First-principles data

| crystal | case | theory | shortest adsorbate-surface Ru(ads)···H(surf) contact (non-bonded) [Å] | largest Ru-C bond length change upon adsorption [Å] |
|---|---|---|---|---|
| Ru(EtCp)2 adsorbed on hydroxylated monoclinic HfO2(001), with 7.6 bridging OH per nm² | coverage 0.95 per nm², intact | r²SCAN+rVV10 | 2.58 | 0.026 |